Simulation summary

r2SCAN+rVV10 run on bilayer of WSSe (S-W-Se from the bottom) on WSSe (Se-W-S from the bottom) with its upper layer shifted 1/6 of the cell's long diagonal from AbA AbA stacking, at +4% biaxial strain, sites lettered from the bottom, anions in capitals, AbA BcB is at 1/3 (remark: not checked against measurements) finished: relative energy with respect to AbA BcB stacking = 52.55 meV per unit cell, interlayer distance between facing atomic planes = 3.436 Å, out-of-plane potential difference (top minus bottom, in vacuum) = -11.7 mV
r2SCAN+rVV10 run on bilayer of H-WSTe (S-W-Te from the bottom) with its upper layer shifted 5/12 of the cell's long diagonal from AbA AbA stacking, sites lettered from the bottom, anions in capitals, AbA BcB is at 1/3 (remark: not checked against measurements; rough, as the gap is nearly or fully closed) finished: relative energy with respect to AbA BcB stacking = 11.13 meV per unit cell, interlayer distance between facing atomic planes = 3.377 Å, out-of-plane potential difference (top minus bottom, in vacuum) = 2700.5 mV
r2SCAN+rVV10 run on bilayer of H-MoSeTe (Se-Mo-Te from the bottom) on H-MoSeTe (Te-Mo-Se from the bottom) with its upper layer shifted 5/12 of the cell's long diagonal from AbA AbA stacking, sites lettered from the bottom, anions in capitals, AbA BcB is at 1/3 (remark: not checked against measurements) finished: relative energy with respect to AbA BcB stacking = 10.42 meV per unit cell, interlayer distance between facing atomic planes = 3.229 Å, out-of-plane potential difference (top minus bottom, in vacuum) = -43.2 mV